Calculated properties

mBEEF gives Mg2SbAsO6 in Cmcm, orthorhombic a hole effective mass mh* harmonically averaged over directions of 2.875 m_0.
optB86b-vdW gives SrZn2O3 in Immm a hole effective mass mh* harmonically averaged over directions of 1.026 m_0.